Calculated properties

Compound  Space group  Method  Excess enthalpy over a mechanical mixture of R-3m SrGe2P2 and R-3m BaGe2P2 [meV atom⁻¹]
ordered Ba0.5Sr0.5Ge2P2  P2/m  SCAN+rVV10  2.988